We ran r²SCAN+rVV10 on orthorhombic Ba₂BiZnS₅ (space group #36) and found that its Ba 5p electron count per atom (filled states) is 6.0, its centre of gravity of the occupied Ba 5p states with respect to the Fermi energy is -11.67 eV, its Bi 6s electron count per atom (filled states) is 1.9, its centre of gravity of the occupied Bi 6s states with respect to the Fermi energy is -10.19 eV, its Bi 6p electron count per atom (filled states) is 2.2 and its Zn 3d electron count per atom (filled states) is 10.
When the 57Fe Mössbauer spectrum of C6H6FeN3O2S (space group P-1) is calculated with r²SCAN+rVV10, the iron isomer shift referenced to α-Fe foil is -0.16 mm/s, the Fe quadrupole splitting is 0.84 mm/s, the electric field gradient (EFG) V_zz at iron nuclei is 4.86 ×10²¹ V/m² and the Fe quadrupolar asymmetry parameter η_Q is 0.49.
When rhombohedral Ta₂Nb₅Co₆ (space group #166) is calculated with r2SCAN meta-GGA, the mean atoms-in-molecules (AIM) charge on Ta is 0.61 e, the mean atoms-in-molecules (AIM) charge on Nb is 0.66 e and the mean atoms-in-molecules (AIM) charge on Co is -0.75 e.
When tetragonal Pd₆GaAl₂ (space group #136) is calculated with r2SCAN meta-GGA, the Al quadrupolar coupling constant C_Q (absolute value) is 3.00 MHz and the highest nuclear quadrupole resonance frequency of aluminum is 0.865 MHz.